Task: estimate the PBEsol on HSE06 geometries result for P on N's site in beta-Si3N4 (space group P63/m) (charge -1, spin 1/2, on the N site with 3 Si at a mean 1.74 Å, about C1 symmetry, nucleus: Si with 4 N at 1.70 to 1.74 Å, 3.19 Å from the atom with the most spin) (remark: this charge is never the stable one; the isotropic part lacks core polarization).
Answer: isotropic ²⁹Si hyperfine coupling a -126 MHz and axial ²⁹Si hyperfine coupling b (A∥ = a + 2b) -6.46 MHz

Q: What does DD-PBE0 on HSE06 geometries give for a defect pair of an oxygen vacancy defect and nitrogen on the oxygen site (VO–NO) in sinoite (Si$_2$N$_2$O) (charge +2, spin 1/2, about Cs symmetry, nucleus: Si with 1 O at 1.62 Å and 3 N at 1.71 to 1.73 Å, 3.88 Å from the atom with the most spin, mean of 2 alike) (remark: the isotropic part lacks core polarization)?
A: The isotropic ²⁹Si hyperfine coupling a is 1.31 MHz and the axial ²⁹Si hyperfine coupling b (A∥ = a + 2b) is -0.30 MHz.

Q: What does DD-PBE0 on HSE06 geometries give for a defect pair of cobalt at an interstitial site and substitutional aluminum (Co$_\text{i}$–Al$_\text{Si}$) in Si (charge 0, spin 1, about C3v symmetry, nucleus: Si with 4 Si at 2.35 to 2.36 Å, 4.53 Å from the atom with the most spin, mean of 3 alike) (remark: the isotropic part lacks core polarization)?
A: The isotropic ²⁹Si hyperfine coupling a is -3.80 MHz and the axial ²⁹Si hyperfine coupling b (A∥ = a + 2b) is -0.56 MHz.

Task: estimate the r²SCAN on HSE06 geometries result for a vacancy of Ge in zinc-blende SiGe (space group F-43m) (an ordered alloy, charge -3, spin 1/2, about C2v symmetry, nucleus: Si with 4 Ge at 2.41 to 2.46 Å, 4.39 Å from the atom with the most spin, mean of 2 alike) (remark: a lower, rearranged state exists; the state is in doubt; the isotropic part lacks core polarization).
Answer: isotropic ²⁹Si hyperfine coupling a -44.2 MHz and axial ²⁹Si hyperfine coupling b (A∥ = a + 2b) -5.13 MHz

Q: What does PBEsol on HSE06 geometries give for nickel at an interstitial site (Ni$_\text{i}$) in 4H-SiC (4H polytype, charge +1, spin 1/2, about Cs symmetry, nucleus: Si with 4 C at 1.85 to 2.06 Å and 1 Ni at 2.22 Å, 2.22 Å from the atom with the most spin, mean of 2 alike) (remark: the isotropic part lacks core polarization)?
A: The isotropic ²⁹Si hyperfine coupling a is 7.96 MHz and the axial ²⁹Si hyperfine coupling b (A∥ = a + 2b) is -1.34 MHz.

Q: What does r²SCAN on HSE06 geometries give for a lead-on-silicon substitution (PbSi) in α-quartz SiO$_2$ (charge +1, spin 1/2, about C1 symmetry, nucleus: Si with 4 O at 1.60 to 1.64 Å, 3.79 Å from the atom with the most spin) (remark: HSE06, which gave the structure, may spread the hole too far; the isotropic part lacks core polarization)?
A: The isotropic ²⁹Si hyperfine coupling a is 5.75 MHz and the axial ²⁹Si hyperfine coupling b (A∥ = a + 2b) is -0.37 MHz.

Task: estimate the r²SCAN on HSE06 geometries result for a defect pair of a silicon-on-indium substitution and a nitrogen-on-oxygen substitution (SiIn–NO) in bixbyite In$_2$O$_3$ (space group #206) (charge +3, spin 1/2, on the In site with 6 O at a mean 2.19 Å, about C1 symmetry, nucleus: Si with 4 O at 1.73 to 1.82 Å and 1 N at 1.79 Å, part of the defect, 1.79 Å from the atom with the most spin) (remark: the isotropic part lacks core polarization).
Answer: isotropic ²⁹Si hyperfine coupling a 32.8 MHz and axial ²⁹Si hyperfine coupling b (A∥ = a + 2b) -0.22 MHz